DFT results

* BaSnSeTe (Pmm2): HSEsol calculated smallest direct gap 0.998 eV